Simulation summary

[PET-OMat-S (machine-learned potential)] YAg4In (space group Cmmm) (remark: without LO-TO splitting): top zone-centre optical mode = 214 1/cm
[LDA] KBrI6 (space group R-3m) (remark: doubtful: it relaxed to a cell whose proportions differ from the given one's by over 8%): formation energy = -0.81 eV atom⁻¹
[r2SCAN+D3(BJ)] HfSn2S2Se4 (space group Cm): electron effective mass m* = 0.82 m₀
[r2SCAN] Ca6TaSO7 (space group F-43m): density of states within about 0.4 eV of the Fermi energy = 0.303 states/eV per atom
[HSE12s] Y2Bi4O9 (space group C2/m): calculated direct band gap = 2.005 eV
[LDA] ordered WSe1.25Te0.75 (space group Cm), uniaxial strain ε = +1.2% along [010]: hole effective mass (harmonic mean over directions) = 0.959 m₀
[LDA] CsHgScF6 (space group P312): electron effective mass m* = 0.88 m₀
[r2SCAN+rVV10] C7H5NO5 (space group P-1), -1.6% biaxial strain in the (100) plane: strain-induced change in total energy = 0.426 meV per atom, ⟨σ∥⟩ (tension positive) = -0.493 GPa
[RS-DDH] ilmenite lithium niobate, uniaxial strain ε = +0.75% along [1-100]: calculated direct band gap = 6.159 eV [experiment: unstrained LiNbO3 (R3c): smallest direct gap 3.8 eV (single crystal, optical absorption)]
[WC] MgLa3Fe (space group Pm-3m): density of states within about 0.2 eV of the Fermi energy = 1.091 states/eV per atom
[v2-sregTM] Ag2PuCl6 (space group C2/m): total magnetic moment per atom = 0.44 μ_B/atom
[GFN1-xTB (tight binding)] PtNb2S4Se2 (space group C2/m), -2.4% biaxial strain in the (010) plane: density of states within about 0.2 eV of the Fermi energy = 0.282 states/eV per atom
[LDA] In2PbCl2Br2 (space group C2/m), biaxially strained by +1.2% in the (001) plane: hole effective mass (harmonic mean over directions) = 0.704 m₀
[PET-OMat-S (machine-learned potential)] Ta5Ti3 (space group Im-3m): V/N = 17.7 Å³/atom
[MACE-MPA-0 (machine-learned potential)] ordered ZnPbS0.5SeTe0.5 (space group Amm2): V/N = 31.1 Å³/atom
[PET-OMat-S (machine-learned potential)] SrAu2 (space group P6/mmm): lowest zone-centre optic mode frequency (negative when imaginary) = 45.62 1/cm